According to DFT-r2SCAN, Zr10AlGaSi6 in P-31m has a formation energy of -0.77 eV/atom.

At the MACE-MPA-0 (machine-learned potential) level, Al1 Cu1 Rh1 in Pmmm shows a formation energy of 0.05 eV/atom.

According to DFT-r2SCAN, Hf1 O6 Pb2 Ti1 in Amm2 has a formation energy of -2.73 eV/atom.

At the MACE-MPA-0 (machine-learned potential) level, WHfSi2 in Pmc21 (remark: doubtful: it relaxed to a cell whose proportions differ from the given one's by over 8%) shows a formation energy of -0.34 eV/atom.

At the SCAN level, Al1 Bi2 Fe1 O6 in R3 (remark: not the ground state; doubtful: it includes the strain energy of another functional's geometry) shows a formation energy of -1.83 eV/atom.

According to DFT-r2SCAN, Ti2CuAl in Pmmm has a formation energy of -0.25 eV/atom.

At the rVV10 level, willemite-II Si3N4 (remark: doubtful: it includes the strain energy of another functional's geometry) shows a formation energy of -1.05 eV/atom. When Si3N4 (phase not stated) is measured, the formation enthalpy is -787.8 kJ/mol (298.15 K).

At the rSCAN level, Al1 As1 Ga3 P3 in P3m1 (remark: doubtful: it includes the strain energy of another functional's geometry) shows a formation energy of -0.55 eV/atom.

According to DFT-PBE, TiTaS3Te in P3m1 (remark: doubtful: it includes the strain energy of another functional's geometry) has a formation energy of -1.01 eV/atom.

At the LAK level, Ge3 Nb1 Ni4 in Pm (remark: doubtful: it includes the strain energy of another functional's geometry) shows a formation energy of -0.06 eV/atom.

At the WC level, FePt3Ni2 in Pmmm (remark: doubtful: it includes the strain energy of another functional's geometry) shows a formation energy of -0.13 eV/atom.

According to DFT-PBEsol, Ga1 Se1 Te1 Tl1 in P4/mbm has a formation energy of -0.42 eV/atom.

At the PBEsol+D3(BJ) level, Mg3 O8 Sn2 Zn1 in R-3m shows a formation energy of -2.22 eV/atom.

At the DFT-PBEsol level, Co7 Mn1 in P4/mmm shows a formation energy of 0.06 eV/atom.

At the DFT (LDA) level, Ge1 V3 in P63/mmc (remark: doubtful: it includes the strain energy of another functional's geometry) shows a formation energy of -0.18 eV/atom. When Ge1 V3 (cubic, Pm-3n) is measured, the formation enthalpy is -141.2 kJ/mol (298 K).

At the DFT-PBE level, Ca1 In2 P1 Sb1 in P63mc shows a formation energy of -0.48 eV/atom.